Calculated properties

Ir<sub>2</sub>CoNi [C2/m], -0.75% strain applied along the [100] axis / N12 / total magnetic moment per atom 0.48 μB/atom
NbMo<sub>3</sub>Pd<sub>8</sub> [C2/m] / HSE06 / average DOS within approximately ±0.4 eV of the Fermi level 0.463 states/eV per atom
Ga<sub>2</sub>Al<sub>3</sub>As<sub>3</sub>Sb<sub>2</sub> [Imm2] / mTASK / theoretical energy band gap 1.77 eV
Cd<sub>2</sub>Mg<sub>5</sub>S<sub>7</sub> [R3m] / r2SCAN / hole effective mass (harmonic mean over directions) 0.684 m_e / Hill shear modulus 19.76 GPa / polycrystalline Young's modulus (Hill) 53.39 GPa / elastic tensor component C<sub>11</sub> 92.81 GPa / elastic tensor component C<sub>12</sub> 46.22 GPa
InAl<sub>3</sub>As<sub>4</sub> [P3m1] / PBEsol / mass density 4.257 g cm⁻³ / average nearest-neighbor distance 2.480 Å / cell parameter a 4.077 Å / unit-cell parameter c 13.43 Å / average As-site bond length (4 nearest neighbors) 2.505 Å
GaAlN2 [R-3m], +1.5% shear strain between [0001] and [1-100] / PBEsol / elastic strain energy 0.918 meV per atom / σ<sub>shear</sub> 2.217 GPa
In<sub>4</sub>GaAl<sub>3</sub>P<sub>8</sub> [I-4m2] / PBEsol (remark: doubtful) / static dielectric constant κ 12.4
fcc yttrium / PET-OMAD-S (machine-learned potential) / Poisson's ratio (Voigt–Reuss–Hill average) 0.238 / polycrystalline longitudinal sound velocity 3.753 km s⁻¹ / transverse sound velocity v<sub>t</sub> of the polycrystalline aggregate 2.200 km s⁻¹ / Θ<sub>D</sub> (elastic) 231.7 K; vs lab value: Y (P63/mmc): longitudinal speed of sound 4.3 km/s, Debye temperature 268 K (calorimetric, low-temperature specific heat); Y (hcp, P63/mmc): Poisson's ratio 0.258; Y (α, P63/mmc): transverse speed of sound 2420 m/s
Cu<sub>7</sub>In [Fm-3m] / vdW-DF-C09 / average DOS within approximately ±0.2 eV of the Fermi level 0.234 states/eV per atom
K<sub>2</sub>HgSnSe<sub>4</sub> [I-42m], +3% biaxial strain in (001), no Poisson relaxation / PET-MAD-S 1.6 (machine-learned potential) / elastic strain energy 7.219 meV per atom / average in-plane normal stress (+ tensile, − compressive) 1.256 GPa
Be2SiGeP3Sb [P1] / WC (remark: doubtful: it includes the strain energy of another functional's geometry) / alloy formation enthalpy from the C2 parent compounds Be<sub>2</sub>Ge<sub>2</sub>P<sub>3</sub>Sb and Be<sub>2</sub>Si<sub>2</sub>P<sub>3</sub>Sb 0.345 meV per atom
NbRuRhCu [Pmmm] / optB88-vdW / average DOS within approximately ±0.2 eV of the Fermi level 0.977 states/eV per atom / average band velocity magnitude at E<sub>F</sub> 2.699 10⁵ m/s